Simulation summary

r2SCAN run on Ba2PdAg (P4/mmm) finished: real part of the dielectric function at 633 nm = 5.2, imaginary part of the dielectric constant at a wavelength of 633 nm = 17
r2SCAN+rVV10 run on trigonal CdSb₂ (P-3m1, no. 164) finished: calculated band gap in the presence of spin-orbit coupling = 0.00 eV
r2SCAN run on orthorhombic Sc₅Pd₄Si₆ (Immm, no. 71) finished: lightness in the CIE L*a*b* color space = 76, a* coordinate in CIELAB color space = -1, b* coordinate in CIELAB colour space = 1, C*_ab = 1
r2SCAN run on rhombohedral Cu₃VSeS₃ (R3m, no. 160) finished: shear modulus = 27.0 GPa, elastic modulus = 67.6 GPa, Poisson's ratio ν = 0.25, volumetric mass density = 4.33 g/cm³, bulk modulus −V(∂P/∂V) = 45.2 GPa, Ranganathan–Ostoja-Starzewski anisotropy index = 0.38
r2SCAN run on tetragonal Sc₂Ni₅AlB₂ (P4/mbm, no. 127) finished: average interband dielectric loss factor ε″ over the 800–2500 nm band = 29
r2SCAN run on LiY4S5 (I4/m) finished: density of states at the Fermi energy = 0.29 per eV per atom
r2SCAN run on hexagonal NiSe (P6₃/mmc, no. 194) finished: total magnetic moment per atom = 0.00 μB/atom
r2SCAN+rVV10 run on tetragonal AgCuInGaSe₄ (I-4, no. 82) finished: C16 = 0.9 GPa
r2SCAN run on triclinic Mn₂NiZn₉ (P-1, no. 2) finished: Mn-3d N(E_F) per eV per Mn atom = 0.52, Ni-3d N(E_F) per eV per Ni atom = 0.41, Zn-3d N(E_F) per eV per Zn atom = 0.007
r2SCAN run on NaBiCdO4 (Imma) finished: EFG tensor eigenvalue V_zz for Na = -0.42 ×10²¹ V/m², quadrupole asymmetry parameter for sodium = 0.43, unsigned quadrupole coupling constant (QCC) of Na = 1.05 MHz, highest zero-field quadrupole resonance frequency of the Na nuclei = 0.539 MHz, EFG tensor eigenvalue V_zz for Bi = -39.1 ×10²¹ V/m², quadrupole asymmetry parameter for bismuth = 0.68
r2SCAN+U run on triclinic SmMn(SeO₃)₂Cl (P-1, no. 2) finished: average spin moment m_s per Mn site including the moments it induces = 5 μ_B
r2SCAN+rVV10 run on NaLiHgTe2 (C2/m) finished: energy above the hull (EAH) = 40 meV atom⁻¹, cohesive energy E_c = 2.42 eV per atom, volumetric mass density = 5.50 g/cm³, spin-orbit-corrected formation energy per atom = -0.728 eV per atom
r2SCAN run on trigonal ordered Cs₀.₅Na₀.₅NH₂ (P3₂21, no. 154) finished: hole eff. mass (ab plane) = 27 m₀, effective mass of holes in the c direction = 15 m₀
r2SCAN+rVV10 run on RbNaPu2Br8 (P2/m) finished: cell volume per atom = 36.0 A^3/atom
r2SCAN run on tetragonal BaMgZnIn₂ (I-4m2, no. 119) finished: average QTAIM atomic volume of Ba = 29.5 Å3, average QTAIM atomic volume of Mg = 9.4 Å3, average QTAIM atomic volume of Zn = 24.4 Å3, average QTAIM atomic volume of In = 37.8 Å3
r2SCAN+rVV10 run on orthorhombic K₂CuCrSe₄ (Fddd, no. 70) finished: shortest Cr–Se bond length = 2.28 Å, shortest Cu–Se bond length = 2.39 Å, shortest K–Se bond length = 3.35 Å
r2SCAN run on orthorhombic BaBi(BF₄)F₆ (Pnma, no. 62) finished: number of electrons in occupied 5p states per Ba atom = 6.0, occupied Ba 5p band center relative to the valence band maximum = -8.21 eV, number of electrons in occupied 6s states per Bi atom = 0.9, occupied Bi 6s band center relative to the valence band maximum = -7.93 eV, number of electrons in occupied 6p states per Bi atom = 0.8, occupied Bi 6p band center relative to the valence band maximum = -3.47 eV
HSE06 run on CaLa2Cu2O7 (I4/mmm) finished: max. abs. magnetic moment per Cu atom (within atomic spheres) = 0.96 μ_B
r2SCAN run on LaFe2SiC (Cmcm) finished: total magnetic moment per atom = 0.00 μB/atom
r2SCAN run on cubic NaCu₃MnS₄ (P-43m, no. 215) finished: number of electrons in occupied 3d states per Cu atom = 9.7, normalized first moment of the occupied Cu 3d projected density of states about E_F = -2.40 eV, number of electrons in occupied 3d states per Mn atom = 5.5, normalized first moment of the occupied Mn 3d projected density of states about E_F = -3.20 eV, number of electrons in occupied 3p states per S atom = 4.9, normalized first moment of the occupied S 3p projected density of states about E_F = -3.97 eV
r2SCAN run on monoclinic BaCO₃ (C2/m, no. 12) finished: EFG tensor eigenvalue V_zz for C = 3.05 ×10²¹ V/m², quadrupole asymmetry parameter for carbon = 0.08
r2SCAN run on tetragonal TaCrPt₆ (P4/mmm, no. 123) finished: spontaneous magnetization = 0.35 T, DOS spin polarization at E_F = 47 %
r2SCAN+rVV10 run on HgGa2Te3S (P1) finished: calculated direct band gap = 1.22 eV, calculated band gap in the presence of spin-orbit coupling = 0.99 eV
r2SCAN+U run on rhombohedral Zn₃Cr₃O₈ (R-3m, no. 166) finished: Zn-3d N(E_F) per eV per Zn atom = 0.072, Cr-3d N(E_F) per eV per Cr atom = 0.62, O-2p N(E_F) per eV per O atom = 0.22